DFT results

Q: What does r2SCAN+rVV10 give for fluorine on the sulfur site in greenockite (cadmium(II) sulfide)?
A: The nearest-neighbor F-Cd distance (charge state +1) is 2.35 Å, the off-center displacement of F (charge state +1) is 0.44 Å, the nearest-neighbor F-Cd distance (charge state -1) is 2.23 Å and the off-center displacement of F (charge state -1) is 1.37 Å.